Computed values

According to r2SCAN, AlZn3Nb12 (space group Pmmm) has a Nb–Nb nearest-neighbor distance of 2.55 Å, a minimum niobium–zinc bond distance d_min of 2.87 Å and a minimum niobium–aluminum bond distance d_min of 2.88 Å. According to r2SCAN+rVV10, AgKIBr6 (space group P1) has a ΔE_hull of 45 meV atom⁻¹, a cohesive energy of 2.14 eV atom⁻¹, a ρ of 4.31 g/cm^3 and a heat of formation with spin-orbit effects included of -0.536 eV atom⁻¹. According to r2SCAN, Co2Zr3Hf2 (space group C2/m) has an atomic volume of 19.2 Å³/atom. According to r2SCAN, Co3Nb2MgSb3 (space group Cc) has a formation energy of -0.41 eV atom⁻¹. According to r2SCAN, molybdic anhydride (space group Pnma) has an electron DOS mass m_de of 1.8 m0, an effective density of states for electrons at T = 300 K of 5.9e+19 cm^-3, a splitting between the lowest and second-lowest conduction bands of 0.00 eV, a hole effective mass m_h* of 2.6 m0, a density-of-states mass m_d* for holes of 3.9 m0 and a valence-band effective DOS at 300 K of 1.9e+20 cm^-3. At the r2SCAN level, Rh2ZrLa (space group P4/mmm) shows an atomic volume of 20.1 Å³/atom. At the r2SCAN+rVV10 level, C14H16N2S (space group P-1) shows an electron effective mass m* of 4.40 m0. At the r2SCAN level, PbZnS2O8 (space group R-3) shows a zz component of the S electric-field-gradient tensor in its principal axis system of -0.079 ×10²¹ V/m², a sulfur electric field gradient (EFG) asymmetry parameter of 0.00, a magnitude of the S quadrupole coupling constant of 0.133 MHz and a highest S NQR frequency of 0.067 MHz.